First-principles data

According to rev-vdW-DF2, the band of the O-H stretch of hydrogen-bonded OH bonded to Si (the higher in wavenumber of 2 such; one mode per cell) at the reacting site after the step O-H* + Hf(OiPr)4 → O-Hf(OiPr)3* + iPrOH on alpha-cristobalite SiO2 (101) surface carrying 4.9 × 10¹⁴ single silanols/cm² (1.6 nm² cell) (remark: not checked against measurements; the product may have lower forms) has an infrared intensity (per cell, field normal to the surface) of 210 km/mol.
According to r2SCAN+rVV10, the band of the bend of GeH bonded to Ge and two Si (mixed with the wag of AsH2 bonded to Ge; 2 modes per cell) at the reacting site after the step AsH3(g) → AsH2* + H* (at two bonded surface atoms (bare Ge and bare Ge)) on otherwise H-covered Si(110) (1.3 nm² cell) (remark: not checked against measurements; the product may have lower forms) has an infrared intensity (per cell, field normal to the surface) of 4.8 km/mol.
At the rev-vdW-DF2 level, the band of the symmetric N-H stretch of NH2 bonded to Si (one mode per cell) at the reacting site after the step N-HfCl(NH2)2* + NH3 → N-Hf(NH2)3* + HCl (earlier: HfCl4 binds at N-H and loses Cl as HCl, then NH3 replaces the grafted group's Cl with NH2, releasing HCl (twice)) on β-Si3N4(0001) with 6.0 NH2 and 6.0 NH per nm² (1.5 nm² cell) (remark: not checked against measurements; the product may have lower forms) shows an infrared intensity (per cell, field normal to the surface) of 4.5 km/mol.
At the PBEsol level, the band of the rock of CH3 bonded to Si (the lower in wavenumber of 2 such; one mode per cell) at the reacting site after the step O-H* + O-SiMe2(NMe2)* → (O)2SiMe2* + HNMe2 (earlier: SiMe2(NMe2)2 binds at O-H and loses NMe2 as HNMe2) on amorphous InGaZnO4 with 6.9 OH per nm² (1.2 nm² cell) (remark: not checked against measurements; one small patch, and a learned potential made the glass; the product may have lower forms) shows an infrared intensity (per cell, field normal to the surface) of 0.7 km/mol.
According to PBEsol, the band of the antisymmetric Hf-O stretch of OH bonded to two Hf (4 modes per cell) on aminated monoclinic HfO2(001), with 3.8 bridging NH2 and 3.8 bridging OH per nm² (1.1 nm² cell) (remark: not checked against measurements; less sure, as it couples to atoms that were held) has an infrared intensity (per cell, field normal to the surface) of 4.8 km/mol.